According to r2SCAN meta-GGA, the calcium bismuth zinc oxide Ca₂BiZnO₅ (Cmc2₁, orthorhombic) has an EFG tensor eigenvalue V_zz for Bi of -18.7 ×10²¹ V/m², a Bi quadrupolar asymmetry parameter η_Q of 0.09, a size of the Bi NMR quadrupolar coupling C_Q of 191 MHz, a highest NQR transition frequency for Bi of 31.8 MHz, an EFG tensor eigenvalue V_zz for Zn of -3.18 ×10²¹ V/m² and a Zn quadrupolar asymmetry parameter η_Q of 0.61.
At the r2SCAN meta-GGA level, TiCo3Al2 (Cmmm) shows an EFG tensor eigenvalue V_zz for Ti of 0.68 ×10²¹ V/m², a Ti quadrupolar asymmetry parameter η_Q of 0.17, a size of the Ti NMR quadrupolar coupling C_Q of 4.06 MHz and a highest NQR transition frequency for Ti of 0.868 MHz.
At the r2SCAN+rVV10 level, BeCs₂S₄Si (Fddd, orthorhombic) shows an EFG tensor eigenvalue V_zz for Cs of 6.62 ×10²¹ V/m², a Cs quadrupolar asymmetry parameter η_Q of 0.35, a size of the Cs NMR quadrupolar coupling C_Q of 0.549 MHz, a highest NQR transition frequency for Cs of 0.116 MHz, an EFG tensor eigenvalue V_zz for Be of -0.014 ×10²¹ V/m² and a Be quadrupolar asymmetry parameter η_Q of 0.27.
According to r2SCAN+rVV10, BiTeBr (bismuth tellurobromide) (P3m1, trigonal) has an EFG tensor eigenvalue V_zz for Bi of 2.87 ×10²¹ V/m², a Bi quadrupolar asymmetry parameter η_Q of 0.00, a size of the Bi NMR quadrupolar coupling C_Q of 29.3 MHz, a highest NQR transition frequency for Bi of 4.89 MHz, an EFG tensor eigenvalue V_zz for Te of -5.09 ×10²¹ V/m² and a Te quadrupolar asymmetry parameter η_Q of 0.00.
According to r2SCAN meta-GGA, the calcium rhodium platinum arsenide Ca₂RhPt₃As₄ (P-4m2, tetragonal) has an EFG tensor eigenvalue V_zz for Ca of 0.41 ×10²¹ V/m², a Ca quadrupolar asymmetry parameter η_Q of 0.06, a size of the Ca NMR quadrupolar coupling C_Q of 0.401 MHz, a highest NQR transition frequency for Ca of 0.086 MHz, an EFG tensor eigenvalue V_zz for Rh of -0.57 ×10²¹ V/m² and a Rh quadrupolar asymmetry parameter η_Q of 0.00.
According to r2SCAN meta-GGA, the cesium rubidium gold oxide CsRb₆Au₂O (P1, triclinic) has an EFG tensor eigenvalue V_zz for Cs of -3.67 ×10²¹ V/m², a Cs quadrupolar asymmetry parameter η_Q of 0.90, a size of the Cs NMR quadrupolar coupling C_Q of 0.304 MHz, a highest NQR transition frequency for Cs of 0.060 MHz, an EFG tensor eigenvalue V_zz for O of 0.74 ×10²¹ V/m² and an O quadrupolar asymmetry parameter η_Q of 0.31.
At the r2SCAN meta-GGA level, YbB₁₂ (ytterbium dodecaboride) (Fm-3m, cubic) shows an EFG tensor eigenvalue V_zz for B of 1.23 ×10²¹ V/m², a B quadrupolar asymmetry parameter η_Q of 0.91, a size of the B NMR quadrupolar coupling C_Q of 1.21 MHz and a highest NQR transition frequency for B of 0.685 MHz.
According to r2SCAN meta-GGA, the Mg-In compound MgIn (C2/m, monoclinic) has an EFG tensor eigenvalue V_zz for Mg of -0.23 ×10²¹ V/m², a Mg quadrupolar asymmetry parameter η_Q of 0.54, a size of the Mg NMR quadrupolar coupling C_Q of 1.10 MHz, a highest NQR transition frequency for Mg of 0.313 MHz, an EFG tensor eigenvalue V_zz for In of -9.46 ×10²¹ V/m² and an In quadrupolar asymmetry parameter η_Q of 0.16.
At the r2SCAN meta-GGA level, YNbFe2 (P4/mmm) shows an EFG tensor eigenvalue V_zz for Fe of 3.05 ×10²¹ V/m² and a Fe quadrupolar asymmetry parameter η_Q of 0.03.
According to r2SCAN meta-GGA, SrBiGaO5 (C2/c) has an EFG tensor eigenvalue V_zz for Sr of 13.0 ×10²¹ V/m², a Sr quadrupolar asymmetry parameter η_Q of 0.26, a size of the Sr NMR quadrupolar coupling C_Q of 96.0 MHz, a highest NQR transition frequency for Sr of 15.9 MHz, an EFG tensor eigenvalue V_zz for Bi of -7.25 ×10²¹ V/m² and a Bi quadrupolar asymmetry parameter η_Q of 0.91.
At the r2SCAN meta-GGA level, the thallium magnesium ruthenium oxide TlMgRu₂O₈ (C2/m, monoclinic) shows an EFG tensor eigenvalue V_zz for Tl of -11.5 ×10²¹ V/m², a Tl quadrupolar asymmetry parameter η_Q of 0.01, an EFG tensor eigenvalue V_zz for Mg of -0.40 ×10²¹ V/m², a Mg quadrupolar asymmetry parameter η_Q of 0.39, a size of the Mg NMR quadrupolar coupling C_Q of 1.91 MHz and a highest NQR transition frequency for Mg of 0.557 MHz.
According to r2SCAN+U, the calcium iron chromium oxide Ca₄Fe₃CrO₁₀ (P2₁/c, monoclinic) has an EFG tensor eigenvalue V_zz for Cr of 4.48 ×10²¹ V/m², a Cr quadrupolar asymmetry parameter η_Q of 0.27, a size of the Cr NMR quadrupolar coupling C_Q of 16.2 MHz and a highest NQR transition frequency for Cr of 8.22 MHz.
According to r2SCAN meta-GGA, the Gd-Pt-Sn compound GdPtSn (P-62m, hexagonal) has an EFG tensor eigenvalue V_zz for Gd of 6.30 ×10²¹ V/m², a Gd quadrupolar asymmetry parameter η_Q of 0.34, a size of the Gd NMR quadrupolar coupling C_Q of 193 MHz, a highest NQR transition frequency for Gd of 98.6 MHz, an EFG tensor eigenvalue V_zz for Sn of 8.23 ×10²¹ V/m² and a Sn quadrupolar asymmetry parameter η_Q of 0.48.
According to r2SCAN+rVV10, the barium actinium aluminum selenide BaAcAlSe₄ (P2₁/m, monoclinic) has an EFG tensor eigenvalue V_zz for Ba of -4.40 ×10²¹ V/m², a Ba quadrupolar asymmetry parameter η_Q of 0.39, a size of the Ba NMR quadrupolar coupling C_Q of 25.1 MHz, a highest NQR transition frequency for Ba of 12.9 MHz, an EFG tensor eigenvalue V_zz for Al of -0.50 ×10²¹ V/m² and an Al quadrupolar asymmetry parameter η_Q of 0.30.
At the r2SCAN meta-GGA level, Sr2PdInO6 (P21/c) shows an EFG tensor eigenvalue V_zz for Sr of -4.58 ×10²¹ V/m², a Sr quadrupolar asymmetry parameter η_Q of 0.56, a size of the Sr NMR quadrupolar coupling C_Q of 33.8 MHz, a highest NQR transition frequency for Sr of 5.49 MHz, an EFG tensor eigenvalue V_zz for In of 0.98 ×10²¹ V/m² and an In quadrupolar asymmetry parameter η_Q of 0.74.
At the r2SCAN+rVV10 level, C16H16N2O2S (P-1) shows an EFG tensor eigenvalue V_zz for S of 20.1 ×10²¹ V/m², a S quadrupolar asymmetry parameter η_Q of 0.88, a size of the S NMR quadrupolar coupling C_Q of 33.8 MHz and a highest NQR transition frequency for S of 19.0 MHz.